compound; symmetry; system; theory; remark; result
ZnS; R3m; +1.5% biaxial strain in the (0001) plane; r2SCAN+D3(BJ)-ATM; -; "energy relative to the unstrained cell 4.375 meV/atom; mean in-plane stress, positive in tension 2.363 GPa"
Ge2As2Te5; P-3m1; -2.4% biaxial strain in the (10-10) plane; rVV10; -; "energy relative to the unstrained cell 8.690 meV/atom; mean in-plane stress, positive in tension -2.092 GPa"
chalcopyrite BeGeN2; -; (001) plane strained biaxially by +2.4%, remaining dimensions unchanged; LDA; -; "energy relative to the unstrained cell 14.06 meV/atom; mean in-plane stress, positive in tension 10.63 GPa"
Na2PdH6; #225; uniaxially strained by +3% along [001]; optB88-vdW; -; "energy relative to the unstrained cell 0.638 meV/atom; uniaxial stress, positive in tension 1.097 GPa"
CsAcSeTe; #160; uniaxially strained by -0.8% along [0001]; r²SCAN; -; "energy relative to the unstrained cell 0.291 meV/atom; uniaxial stress, positive in tension -0.275 GPa"
AgF (silver fluoride); #194; +1.2% equibiaxial strain in (0001); LAK; -; "energy relative to the unstrained cell 0.316 meV/atom; mean in-plane stress, positive in tension 0.571 GPa"
InAl3Ga3P4Sb3; Cm; -3% biaxial strain in the (001) plane; SevenNet-0+D3(BJ) (machine-learned potential); -; "energy relative to the unstrained cell 11.75 meV/atom; mean in-plane stress, positive in tension -2.637 GPa"
Al5N2P2Sb; #160; uniaxially strained by +0.75% along [11-20]; HSE06; -; "energy relative to the unstrained cell -0.166 meV/atom; uniaxial stress, positive in tension 0.154 GPa"
FrCdCl3; #221; sheared by +0.75% between the [110] and [001] axes; r2SCAN+SOC; -; "energy relative to the unstrained cell 0.083 meV/atom; shear stress 0.121 GPa"
NaLiCdO2; #12; (001) plane strained biaxially by +2.25%, remaining dimensions unchanged; r2SCAN+D3(BJ); -; "energy relative to the unstrained cell 7.160 meV/atom; mean in-plane stress, positive in tension 3.891 GPa"
LaY2LuO6; #156; -1.5% equibiaxial strain in (0001); WC; -; "energy relative to the unstrained cell 5.460 meV/atom; mean in-plane stress, positive in tension -4.287 GPa"
Al2BAs3; P3m1; +2% biaxial strain in the (0001) plane; MACE-MPA-0 (machine-learned potential); -; "energy relative to the unstrained cell 7.949 meV/atom; mean in-plane stress, positive in tension 3.073 GPa"
MgSn5; P-62m; +2.25% uniaxial strain along [0001]; LDA; doubtful; energy relative to the unstrained cell 2.738 meV/atom
Y2FeZnC; #123; uniaxially strained by +1.2% along [110]; PET-OMat-S (machine-learned potential); -; "energy relative to the unstrained cell 0.803 meV/atom; uniaxial stress, positive in tension 1.157 GPa"
In2BP3; I-4m2; -1.2% biaxial strain in the (001) plane; AM05; -; "energy relative to the unstrained cell 2.383 meV/atom; mean in-plane stress, positive in tension -1.573 GPa"
LaCoNiAs2; #119; under uniaxial strain of -3% in the [001] direction, other dimensions fixed; MACE-MPA-0 (machine-learned potential); -; "energy relative to the unstrained cell 6.406 meV/atom; uniaxial stress, positive in tension -4.411 GPa"
BaZrAsPO8; Cm; -2.4% biaxial strain in the (001) plane; PET-OMAD-S+D3(BJ) (machine-learned potential); -; "energy relative to the unstrained cell 6.356 meV/atom; mean in-plane stress, positive in tension -2.866 GPa"
ZrSn2Se4Te2; P3m1; +0.75% biaxial strain in the (0001) plane; HSE06+D3(BJ); -; "energy relative to the unstrained cell 0.865 meV/atom; mean in-plane stress, positive in tension 0.783 GPa"
MgV2O6; C2/m; -2.4% uniaxial strain along [100]; MACE-MPA-0 (machine-learned potential); doubtful: a label or description may not fit the structure that was computed; "energy relative to the unstrained cell 0.953 meV/atom; uniaxial stress, positive in tension -0.809 GPa"
stannite Cu2CdSiTe4; I-42m; +1% biaxial strain in the (110) plane; r²SCAN; -; "energy relative to the unstrained cell 1.714 meV/atom; mean in-plane stress, positive in tension 0.973 GPa"
orthorhombic ZnGeN2; Pna21; +2% uniaxial strain along [100]; r²SCAN; -; "energy relative to the unstrained cell 3.872 meV/atom; uniaxial stress, positive in tension 5.494 GPa"
Y2ScInN4; #65; under uniaxial strain of -3% in the [010] direction, other dimensions fixed; optB88-vdW; -; "energy relative to the unstrained cell 12.36 meV/atom; uniaxial stress, positive in tension -10.24 GPa"
Hf4N; #221; uniaxially strained by -2.25% along [001]; PET-OMat-S (machine-learned potential); -; "energy relative to the unstrained cell 4.777 meV/atom; uniaxial stress, positive in tension -3.816 GPa"
beta-Al2TiO5; Cmcm; +2.4% uniaxial strain along [010], other dimensions held; r²SCAN; -; "energy relative to the unstrained cell 6.249 meV/atom; uniaxial stress, positive in tension 8.095 GPa"
BeZn4SeTe4; #44; (001) plane strained biaxially by +1.5%, remaining dimensions unchanged; r²SCAN; -; "energy relative to the unstrained cell 4.251 meV/atom; mean in-plane stress, positive in tension 1.678 GPa"
GeSb2Te4 (GST124); #160; (0001) plane strained biaxially by +2%, remaining dimensions unchanged; rVV10; -; "energy relative to the unstrained cell 6.750 meV/atom; mean in-plane stress, positive in tension 1.555 GPa"
La5Ag; #123; +2% equibiaxial strain in (110); PET-OMat-S (machine-learned potential); -; "energy relative to the unstrained cell 3.728 meV/atom; mean in-plane stress, positive in tension 0.865 GPa"
NaIrTe2; P63/mmc; -0.75% biaxial strain in the (0001) plane; PET-OMat-S (machine-learned potential); -; "energy relative to the unstrained cell 0.984 meV/atom; mean in-plane stress, positive in tension -0.781 GPa"
Cu3AsS4; Pmn21; +1% biaxial strain in the (100) plane, other dimensions held; MACE-MPA-0 (machine-learned potential); -; "energy relative to the unstrained cell 1.632 meV/atom; mean in-plane stress, positive in tension 1.379 GPa"
CdSiF6; R-3; +1% biaxial strain in the (10-10) plane; LDA; -; "energy relative to the unstrained cell 0.593 meV/atom; mean in-plane stress, positive in tension 0.822 GPa"
As4Se3 (tetraarsenic triselenide); #166; uniaxially strained by -0.75% along [1-100]; rev-vdW-DF2; -; "energy relative to the unstrained cell 0.251 meV/atom; uniaxial stress, positive in tension -0.518 GPa"
Zr3S2Se4; R3; +2% uniaxial strain along [0001], other dimensions held; GFN1-xTB (tight binding); doubtful: it relaxed to a cell whose proportions differ from the given one's by over 8%; "energy relative to the unstrained cell 1.467 meV/atom; uniaxial stress, positive in tension 0.965 GPa"